DFT results

According to optB86b-vdW, PbSnCdSe3 (P2_1/m, monoclinic) has a calculated E_gap of 0.8 eV.
According to PET-OMat-S (machine-learned potential), In5GaP6 (P3m1, trigonal) (+2% biaxial strain in the (0001) plane, other dimensions held) has an elastic strain energy of 8.882 meV atom⁻¹ and an average of the two in-plane principal stresses (tension taken as positive) of 2.659 GPa.